* TiNbZn4 (F-43m), -4.5% biaxial strain in the (001) plane, other dimensions held: OFR2 DOS within ~0.2 eV of E_F 0.979 states/eV per atom